Formula	System	Functional	Remark	Energy of solution of aluminum from corundum and H₂O, forming monoclinic HfO₂ [eV per Al]	Vacuum-level shift on doping at the face where the level was initially higher minus that at the face where it was initially lower [eV]
a free-standing (010) film of 6 cation layers cut from polar orthorhombic (Pca21) HfO2	polar axis c, 2×1 cell, bare, doped with 1 Al for Hf and 1 interstitial H per 53 Å² cell, dopants in the outermost cation layer at the face with the higher vacuum level before doping	PBEsol on r²SCAN+rVV10 geometries	not checked against measurements	-0.959	-0.92